First-principles data

[rev-vdW-DF2] Sc_Pd in the outermost atomic layer of Pd(100) (remark: this method missed its lab check on pure metals): substitution energy (Sc taken from solid Sc, Pd returned to solid Pd) = -3.48 eV, segregation energy (from the like site 3.9 Å deep, negative if this site is favored) = 0.28 eV
[rev-vdW-DF2] reaction HF* → F* + H* on Ru/Si-terminated CsCl-type RuSi(110) precovered with 10.3 F per nm², 0.97 nm² cell (remark: this method missed its lab check on clean surfaces' barriers; the layer has a lower arrangement that the search missed; the barrier may be too high, as the path starts above the reactants' lowest state; the surface itself rearranges; counts from the reactant's rearranged layer; the top may be too high, as its layer is in a higher form than the reactant's; the search may have missed a lower arrangement of the layer; may include a further rebuilding of the surface; the layer is metastable; a lower path, on which other bonds change too, may exist; it binds differently on the clean surface): energy of the transition state less that on the clean surface, both relative to the gas = 0.86 eV
[DD-r2SCAN] wurtzite gallium mononitride in P63mc, Mn_Ga–Ca_Ga complex, net spin 4 μB at charge -1 and 5 μB at charge -2 (remark: the pair isn't bound at some charges): mass-weighted displacement ΔQ between the charge states (-1/-2) = 1.48 amu^½ Å, largest displacement of an atom between the charge states (-1/-2) = 0.20 Å
[LAK with a full core hole on r2SCAN geometries] indium gallium oxide (amorphous, 1 In per 5 Ga), O atom (neighbours Ga at 1.88 Å (which has 5 O), Ga at 1.88 Å (4 O), Ga at 2.06 Å (5 O)), defect-free, quenched sample 5, 1 eV broadening, energy scale calibrated to ZnO's measured peak (remark: not checked against measurements; a learned potential made the glass): peak cross-section of the O K-edge absorption (1st of 3 peaks) = 1.29 Mb, peak cross-section of the O K-edge absorption (2nd of 3 peaks) = 0.87 Mb, peak cross-section of the O K-edge absorption (3rd of 3 peaks) = 0.49 Mb
[RPBE on r2SCAN geometries] substitutional B on the Cu site in amorphous Cu50Zr50, mean over sites (remark: not checked against measurements; a learned potential made the glass): substitution energy (against bulk B and bulk Cu) = -0.15 eV
[RPBE//rev-vdW-DF2] Ru(acac)2(CO)2 adsorbed on Ru(0001) precovered with 1.9 acac per nm², 1.59 nm² cell, acac: acetylacetonate (remark: a rough estimate, and no saddle): energy to press the molecule through the layer, relative to the gas = 0.33 eV
[r2SCAN+rVV10] polar orthorhombic (Pca21) Hf0.75Zr0.25O2 with Si on 3.12% of the cation sites, stress-free, one quasi-random Hf23Zr8SiO64 cell, uniform polarization reversal through the tetragonal structure (remark: the tetragonal structure is distorted): volume per cation site (at the transition state) = 33.44 Å³, computed band gap (at the transition state) = 4.6 eV
[transition-state theory with Eckart tunneling on ωB97M-V//ωB97X-D3(BJ)] gas-phase ligand exchange Hf(N(CH3)2)3Cp + AlCl3 → Hf(N(CH3)2)3Cl + AlCpCl2 (remark: not checked against measurements; overstated, as the saddle lies below the reactants; the pair may be trapped as a complex): log10 of the rate constant in cm³ molecule⁻¹ s⁻¹ (100 °C, high-pressure limit) = -11.0, log10 of the rate constant in cm³ molecule⁻¹ s⁻¹ (200 °C, high-pressure limit) = -11.0, log10 of the rate constant in cm³ molecule⁻¹ s⁻¹ (300 °C, high-pressure limit) = -11.9, log10 of the rate constant in cm³ molecule⁻¹ s⁻¹ (400 °C, high-pressure limit) = -12.7
[rev-vdW-DF2] bare InAs(110), band of the As-Si stretch of Si bonded to As and three C (one mode per cell) at the reacting site after the step SiMe3(NMe2) → SiMe3* + NMe2*, 1.6 nm² cell (remark: the product may have lower forms): harmonic wavenumber = 328 cm-1
[RPBE//rev-vdW-DF2] surface decomposition of MoOBr* to MoBr* + O* on the Si termination of Mo5Si3(110) (remark: this method puts whole depositions too far uphill): reaction energy (each species adsorbed separately) = -0.12 eV
[DFT-r2SCAN] hexagonal AlCTi2 in P63/mmc, rhenium diffusing by the vacancy mechanism, on Al's site, paired with a vacancy of Al (remark: this method missed its lab check; diffusion in real samples may be far faster): activation energy of diffusion with equilibrium vacancies (against bulk Al) = 3.70 eV
[LAK ΔSCF on r2SCAN geometries] amorphous InGaZnO4 of low density (4.75 g/cm³), In atom (neighbours O at 2.09, 2.09, 2.25 and 2.34 Å; H at 1.74 Å; nearest metal Zn at 3.03 Å; 1.74 Å from the defect) at two interstitial H from a split H2 (charge 0; as one H on metal and a hydroxyl; the metals nearest to either H are In at 1.7 Å, Zn at 2.4 Å, Zn at 2.4 Å, In at 2.8 Å and Zn at 3.4 Å) (remark: not checked against measurements; a learned potential made the glass; the structure isn't a minimum in HSE06): core-level In 3d binding-energy shift (relative to its element's mean in the defect-free film) = -0.03 eV
[HISS + one-dimensional multiphonon theory with HSE06 coupling] anatase titanium(IV) oxide, N_O, net spin 0 μB at charge +1 and 1 μB at charge 0, in a metastable form at charge +1 (remark: one charge is never the lowest (negative U); a lower electronic state was found; the host also self-traps holes; such values missed their lab check badly, and real capture can be far faster): direct multiphonon capture cross-section at 300 K (hole capture at charge 0) = 4.6e-15 cm²
[rev-vdW-DF2] substitutional Hf on one Sc site 4.8 Å below the Sc-terminated ScSi(010) surface, axes c < a < b (remark: this method missed its lab check on pure metals; run without spin, though it may be magnetic): substitution energy (Hf taken from solid Hf, Sc returned to solid Sc) = 0.16 eV
[HSE06 ΔSCF on r2SCAN+rVV10 geometries] fluorinated hexagonal (wurtzite) ZnO(10-10) with a surface F density of 11.9 nm⁻², C atom (in C2H6Al; bonded to 3 H and Al) of reacted AlMe2Cl (split into C2H6Al (on F, O and Zn) and Cl (on Zn)), coverage 0.75 per nm² (remark: not checked against measurements; the surface is metastable, as it has a lower form; other products may be lower): core-level C 1s binding-energy shift (relative to C bonded to 3 H and Al in gaseous AlMe2Cl) = -0.89 eV
[PBE0-D3(BJ)//ωB97X-D3(BJ)] gas-phase insertion reaction of SiHCl with PtCl2(CO)2 giving Pt(SiHCl2)Cl(CO)2 (remark: the same calculation in ωB97M-V missed its lab check on transition metals' reaction enthalpies): reaction enthalpy at 298 K = -319.7 kJ/mol